Computed values

We ran LDA on Li3TaSSe3 (R3m) (remark: doubtful: it includes the strain energy of another functional's geometry) and found that its energy of formation is -1.0 eV/atom.